DFT results

formula	case	theory	remark	result
β-Si3N4(0001) with 6.0 NH2 and 6.0 NH per nm²	etch step (*N)2SiF2 + F2(g) → (*N)SiF3 + *NF (F2 breaking the Si-N back bond; once the site has reacted with 1 HF; the site also has a dative bond to *NH2), 1.50 nm² cell	r²SCAN+rVV10	-	length of the Si–F bond formed in the reaction, in the product geometry 1.66 Å; length of the N–F bond formed in the reaction, in the product geometry 1.50 Å
mono-F-terminated Si(100)-(2×1) (one F bonded to each dimer atom)	etch step (*Ge)2SiF2 + F(g) → (*Ge)SiF3 + *Ge• (F• breaking the Si-Ge back bond, from the Si side; once the site has reacted with 1 F2; Ge in place of two of the site's Si neighbours), A = 1.18 nm² per surface cell	r²SCAN+rVV10	the path was followed in a higher electronic state	length of the Si–F bond formed in the reaction, in the product geometry 1.58 Å